[GGA-PBEsol] orthorhombic Ag3Pd3InSb in Imm2 (remark: doubtful: the cell and its end members may not have kept one structure): alloy formation enthalpy from the I4/mmm parent compounds Ag6InSb and Pd6InSb = -62.02 meV/atom
[MS-PBEl] orthorhombic Ag4Pd2InSb in Immm (remark: doubtful: the cell and its end members may not have kept one structure): alloy formation enthalpy from the I4/mmm parent compounds Ag6InSb and Pd6InSb = -29.00 meV/atom
[HSE06] tetragonal AgPd5InSb in I4mm (remark: doubtful: the cell and its end members may not have kept one structure): alloy formation enthalpy from the I4/mmm parent compounds Ag6InSb and Pd6InSb = -66.00 meV/atom